DFT results

r²SCAN predicts that Sb<sub>6</sub>S<sub>4</sub>Te<sub>5</sub> (space group C2/m) (remark: doubtful: it includes the strain energy of another functional's geometry) has an E<sub>form</sub> of -0.1 eV per atom.
PET-OMAD-S (machine-learned potential) predicts that a neutral S-site vacancy (V<sub>S</sub>) (site 6 of 7) in ordered NbMoS<sub>3.5</sub>Se<sub>0.5</sub> (space group P3m1) (relative to the pure elements, supercell of 36 atoms) (remark: doubtful: it includes the strain energy of another functional's geometry) has a formation energy of 3.2 eV.
r²SCAN predicts that a face-centered cubic Rh(0 0 1) slab (5.7-Å-thick slab) has a DOS near E<sub>F</sub> (about ±0.2 eV) of 1.479 states/eV per atom.
r²SCAN predicts that HfV<sub>2</sub>B<sub>6</sub> (hafnium vanadium boride) (space group P6/mmm) has an E<sub>form</sub> of -0.8 eV per atom.
GGA-PBEsol gives a neutral O self-interstitial (O<sub>i</sub>) in BaRhBiO<sub>6</sub> (barium rhodium bismuth oxide) (space group P312) (relative to the pure elements, supercell of 27 atoms) a formation energy of 0.5 eV.
r²SCAN predicts that Pb substituting for In in Hf5In2 (space group P-1) (1 in 8) has a DOS near E<sub>F</sub> (about ±0.4 eV) of 0.849 states/eV per atom.
HSE predicts that a (110) film of PbZrF<sub>6</sub> (lead zirconium fluoride) (slab thickness of about 9 Å) has a computed bandgap of 6.8 eV.
HSE gives an intermetallic TaFe(1 1 0) slab (space group Pm-3m) (4.3-Å-thick slab) a magnetization M of 0.5 μB per atom.
HSE gives a substitutional Co impurity at the Cu site (Co<sub>Cu</sub>) in CuInTe<sub>2</sub> (copper indium telluride) (space group I-42d) (1/8 substitution) (remark: doubtful) a computed largest gap near E<sub>F</sub> of 0.349 eV and a total magnetic moment per cell of 2 μ_B. When undoped CuInTe2 (I-42d) is measured, the band gap is 0.96 eV.
r²SCAN gives Sc6Te2Se (space group C2/m) a cell volume per atom of 23 Å³ per atom.
PET-MAD-S 1.6 (machine-learned potential) predicts that intermetallic La<sub>2</sub>RhSn<sub>4</sub> (space group Amm2) has a B<sub>0</sub> of 55 GPa.
HSE predicts that intermetallic Ni<sub>2</sub>AuIn<sub>4</sub> (space group R-3m) (remark: doubtful: it includes the strain energy of another functional's geometry) has an E<sub>form</sub> of -0.2 eV per atom.
HSE gives a neutral Y-site vacancy (V<sub>Y</sub>) in Ba<sub>3</sub>YSb<sub>3</sub> (barium yttrium antimonide) (space group C2/c) (relative to the pure elements, supercell of 28 atoms) (remark: doubtful: it includes the strain energy of another functional's geometry) a formation energy of 5.0 eV.
SevenNet-0 (machine-learned potential) gives intermetallic Pt<sub>2</sub>Co<sub>3</sub>Rh<sub>5</sub>Ni<sub>6</sub> (space group Fmm2) a G<sub>Hill</sub> of 66.72 GPa, a Young's modulus E in the Hill approximation of 181.7 GPa, a highest Γ-point phonon frequency of the simulation cell of 259.4 cm⁻¹, an enthalpy of mixing ΔH<sub>mix</sub> from the Pmm2 end members PtCo<sub>4</sub>Ni<sub>3</sub> and PtRh<sub>4</sub>Ni<sub>3</sub> of 8.194 meV atom⁻¹, a Hill-averaged Poisson ratio of 0.362 and a polycrystalline longitudinal elastic wave velocity v<sub>l</sub> of 5.126 km/s.
LDA predicts that a (1 0 1)-oriented surface of RbCaCl<sub>3</sub> (rubidium calcium chloride) (space group P4/mbm) (6.5-Å-thick slab) (remark: doubtful: it includes the strain energy of another functional's geometry) has a surface formation energy of 0.3 J m-2.
HISS predicts that a (1 0 0)-oriented surface of LaRhNiP<sub>2</sub> (lanthanum rhodium nickel phosphide) (space group P4/nmm) (6.1-Å-thick slab) has a DOS near E<sub>F</sub> (about ±0.2 eV) of 0.174 states/eV per atom.
MS-PBEl gives intermetallic MgPtGa<sub>3</sub> (space group I4mm) a DOS near E<sub>F</sub> (about ±0.4 eV) of 0.330 states/eV per atom.
r²SCAN predicts that a substitutional Mo impurity at the vanadium site (Mo<sub>V</sub>) in BiVO<sub>4</sub> (bismuth vanadium oxide) (space group Pnna) (1/8 substitution) has an a-axis lattice constant of 5.718 angstrom, a unit cell dimension b of 11.18 angstrom, a c of 4.882 angstrom, an average distance from the dopant site to its 4 nearest neighbors of 1.844 angstrom and a ΔV<sub>atom</sub>/V<sub>atom</sub> of 0.286 %.
r²SCAN gives WCrFe (space group Imma) an a-axis lattice constant of 4.622 angstrom, a unit cell dimension b of 4.844 angstrom and a c of 6.592 angstrom.
GGA-PBEsol gives Ir<sub>7</sub>Si (iridium silicide) (space group Fm-3m) a DOS near E<sub>F</sub> (about ±0.4 eV) of 0.806 states/eV per atom.
GGA-PBEsol predicts that a neutral S-site vacancy (V<sub>S</sub>) in Ti<sub>3</sub>CoS<sub>6</sub> (titanium cobalt sulfide) (space group R-3) (relative to the pure elements, supercell of 30 atoms) has a formation energy of 2.9 eV.
r²SCAN gives a substitutional Ir impurity at the Si site (Ir<sub>Si</sub>) in α-quartz SiO<sub>2</sub> (space group P3<sub>2</sub>21) (1/9 substitution) a total magnetic moment per cell of 1 μ_B and a maximum atom-resolved spin moment of 0.452 μ_B.
GGA-PBEsol predicts that Lu<sub>8</sub>O<sub>8</sub>H<sub>7</sub>F (space group R3m) has a polycrystalline longitudinal elastic wave velocity v<sub>l</sub> of 4.795 km/s, a polycrystalline shear wave velocity of 2.598 km/s and a Debye characteristic temperature from elastic data of 381.1 K.
PBEsol+D3 predicts that ordered SnS<sub>1.5</sub>Se<sub>0.5</sub> (space group Cm) (remark: doubtful) has a harmonic average of the effective mass of holes over crystal directions of 0.578 m_0.